We ran a collision-limit estimate on PBE0-D3(BJ) on the gas-phase reaction [AlH2(OMe)]2 → 2 AlH2(OMe) (remark: not checked against measurements) and found that its log10 of an upper bound on the high-pressure rate constant in s⁻¹ (200 °C) is -7.1, its log10 of an upper bound on the high-pressure rate constant in s⁻¹ (300 °C) is -2.4 and its log10 of an upper bound on the high-pressure rate constant in s⁻¹ (400 °C) is 0.8. We ran a collision-limit estimate on r2SCAN-D4//PBE0-D3(BJ) on the gas-phase reaction Pb(OEt)4 → Pb(OEt)3 + OEt (remark: not checked against measurements) and found that its log10 of an upper bound on the high-pressure rate constant in s⁻¹ (200 °C) is 4.4, its log10 of an upper bound on the high-pressure rate constant in s⁻¹ (300 °C) is 7.3 and its log10 of an upper bound on the high-pressure rate constant in s⁻¹ (400 °C) is 9.4.